First-principles data

| crystal | symmetry | case | method | remark | result |
|---|---|---|---|---|---|
| S6 Se2 Sn3 V1 | P2/m | substitutional In impurity at the Sn site (In_Sn) (site 2 of 3), 1/6 substitution | rVV10 | - | D(E) averaged from about 0.4 eV below to about 0.4 eV above EF 0.417 states/eV per atom; spin polarization P close to the Fermi level 37.73 %; total magnetic moment per cell 0.954 μ_B; highest spin moment of any atom 0.689 μ_B |
| Ti2InN | P63/mmc | Be substituting for In, 1 in 8 | DFT (r2SCAN) | - | D(E) averaged from about 0.4 eV below to about 0.4 eV above EF 0.480 states/eV per atom |
| C1 Hf2 Mg1 | R-3m | substitutional B impurity at the C site (BC), 1/13 substitution | DFT (LDA) | - | D(E) averaged from about 0.4 eV below to about 0.4 eV above EF 0.469 states/eV per atom |
| P2 Pt2 Sr1 Y1 | P-3m1 | neutral antisite Pt on the Y sublattice (PtY), 24 atoms per supercell | DFT (r2SCAN) | - | D(E) averaged from about 0.4 eV below to about 0.4 eV above EF 0.363 states/eV per atom |
| NiAuSnSb | P3m1 | Cd substituting for Sn, 1 in 9 | r²SCAN+rVV10 | - | D(E) averaged from about 0.4 eV below to about 0.4 eV above EF 0.418 states/eV per atom |
| Au1 La4 Pt3 | Pmm2 | - | DFT (r2SCAN) | - | D(E) averaged from about 0.4 eV below to about 0.4 eV above EF 0.752 states/eV per atom |
| La5 O12 Sn2 | C2/m | substitutional As impurity at the Sn site (AsSn), 1/4 substitution | DFT (r2SCAN) | - | D(E) averaged from about 0.4 eV below to about 0.4 eV above EF 0.732 states/eV per atom |
| Fe3 Ir1 Si4 Sr4 | P-4m2 | neutral Si vacancy (VSi) (next to 4 Fe), 24 atoms per supercell | DFT (r2SCAN) | - | D(E) averaged from about 0.4 eV below to about 0.4 eV above EF 0.683 states/eV per atom; spin polarization P close to the Fermi level -15.77 %; total magnetic moment per cell 12.09 μ_B; highest spin moment of any atom 2.642 μ_B |
| Hf1 Mo1 O4 | Cmmm | - | PBEsol+SOC | - | D(E) averaged from about 0.4 eV below to about 0.4 eV above EF 0.371 states/eV per atom; highest spin moment of any atom 1.695 μ_B; magnitude of the largest atomic orbital magnetic moment 0.098 μ_B |
| Zr3C2S | P63/mmc | neutral S-on-C antisite, 48-atom cell | SOGGA | - | D(E) averaged from about 0.4 eV below to about 0.4 eV above EF 0.295 states/eV per atom |
| ScHfAl4 | F-43m | neutral Hf vacancy, 48-atom cell | hybrid DFT (HSE06) | - | D(E) averaged from about 0.4 eV below to about 0.4 eV above EF 0.332 states/eV per atom |
| YScInAl | P4mm | Hg substituting for In, 1 in 8 | hybrid DFT (HSE06) | - | D(E) averaged from about 0.4 eV below to about 0.4 eV above EF 0.445 states/eV per atom |
| B4 Ni1 Zr1 | Cmmm | - | hybrid DFT (HSE06) | - | D(E) averaged from about 0.4 eV below to about 0.4 eV above EF 0.227 states/eV per atom |
| Ge2 Ta1 Ti1 V2 | P4mm | substitutional Zr impurity at the Ta site (Zr_Ta), 1/4 substitution | r²SCAN+SOC | - | D(E) averaged from about 0.4 eV below to about 0.4 eV above EF 0.468 states/eV per atom |
| Nb2 Te3 | C2/m | - | MN15-L | - | D(E) averaged from about 0.4 eV below to about 0.4 eV above EF 0.549 states/eV per atom |
| PdNi2Ge4 | R-3m | Cu substituting for Ni, 1 in 8 | hybrid DFT (HSE06) | - | D(E) averaged from about 0.4 eV below to about 0.4 eV above EF 0.273 states/eV per atom |
| Mn3 S8 Y3 | R-3m | neutral Y vacancy (VY), 28 atoms per supercell | DFT (r2SCAN) | not the ground state | D(E) averaged from about 0.4 eV below to about 0.4 eV above EF 0.295 states/eV per atom; spin polarization P close to the Fermi level 98.90 %; total magnetic moment per cell 25 μ_B; highest spin moment of any atom 4.191 μ_B |
| Hf2Ti2GeSi7 | C2 | - | r²SCAN+SOC | - | D(E) averaged from about 0.4 eV below to about 0.4 eV above EF 0.326 states/eV per atom |
| Pt3Al | P4/mbm | Rh substituting for Pt (site 3 of 3), 1 in 24 | hybrid DFT (HSE06) | - | D(E) averaged from about 0.4 eV below to about 0.4 eV above EF 0.421 states/eV per atom |
| Ag1 Al8 Cu1 W2 | P312 | substitutional Zr impurity at the W site (ZrW) (next to 9 Al and 3 Cu), 1/6 substitution | hybrid DFT (HSE06) | - | D(E) averaged from about 0.4 eV below to about 0.4 eV above EF 0.364 states/eV per atom |
| Pt5Sn | Cmmm | neutral Pt vacancy (site 2 of 3), 36-atom cell | hybrid DFT (HSE06) | - | D(E) averaged from about 0.4 eV below to about 0.4 eV above EF 0.562 states/eV per atom |
| CuAl2-type Cr2B | - | substitutional Fe impurity at the Cr site (FeCr), 1/16 substitution | r²SCAN+rVV10 | - | D(E) averaged from about 0.4 eV below to about 0.4 eV above EF 0.746 states/eV per atom |
| Al2 As1 Ga1 N2 | P3m1 | substitutional Cd impurity at the Al site (CdAl) (site 3 of 4), 1/16 substitution | r²SCAN+D4 | - | D(E) averaged from about 0.4 eV below to about 0.4 eV above EF 0.066 states/eV per atom |
| Sr2Ir2O7 | Fd-3m | neutral Sr vacancy, 44-atom cell | DFT (r2SCAN) | doubtful: the cells may be in different spin or electronic states, so their differences needn't come from the stated change | D(E) averaged from about 0.4 eV below to about 0.4 eV above EF 0.625 states/eV per atom; spin polarization P close to the Fermi level -17.19 %; total magnetic moment per cell 4.596 μ_B; highest spin moment of any atom 0.619 μ_B |